compound & space group & case & functional & remark & total-energy difference E − E_P63mc [meV per atom] \\
\hline
SiC & P3m1 & - & WC & - & 1.07 \\
2H-S2Sn & P-3m1 & - & LDA & doubtful: it includes the strain energy of another functional's geometry & -0.92 \\
3R-GaSe & - & - & vdW-DF-C09 & - & -1.15 \\
wurtzite ZnS & P63mc & started as wurtzite & r2SCAN & - & 1.05 \\
AuNdPb & P-3m1 & - & SevenNet-0 (machine-learned potential) & - & 150.1 \\
zinc-blende SnC & F-43m & - & r2SCAN & - & 1.61 \\